{"formula": "HfAu", "sg": "P4/nmm", "case": "r2SCAN structure", "xc": "r2SCAN + spin-orbit coupling", "vF (Fermi-surface average) [×10⁵ m/s]": 5.79}
{"formula": "B2 PdCu", "sg": "Pm-3m", "case": "r2SCAN structure", "xc": "PBEsol", "vF (Fermi-surface average) [×10⁵ m/s]": 6.33}
{"formula": "ZrPd", "sg": "Cmcm", "case": "r2SCAN structure, axes a < c < b", "xc": "r2SCAN", "remark": "the lattice has imaginary phonons at 295 K in one or more functionals", "vF (Fermi-surface average) [×10⁵ m/s]": 4.53}
{"formula": "B20 RhGe", "case": "r2SCAN structure", "xc": "HSE06", "vF (Fermi-surface average) [×10⁵ m/s]": 4.35}
{"formula": "Sc5Si3", "sg": "P63/mcm", "case": "r2SCAN structure", "xc": "PBEsol", "vF (Fermi-surface average) [×10⁵ m/s]": 2.06}
{"formula": "LaZn5", "sg": "P6/mmm", "case": "r2SCAN structure", "xc": "r2SCAN", "vF (Fermi-surface average) [×10⁵ m/s]": 6.50}
{"formula": "hcp Mg", "sg": "P63/mmc", "case": "r2SCAN structure", "xc": "LAK", "vF (Fermi-surface average) [×10⁵ m/s]": 11.7}
{"formula": "OsSi2", "sg": "C2/m", "case": "r2SCAN structure, axes b < c < a", "xc": "r2SCAN", "remark": "it has a gap, or nearly one, in some functional, so may be no metal", "vF (Fermi-surface average) [×10⁵ m/s]": 2.59}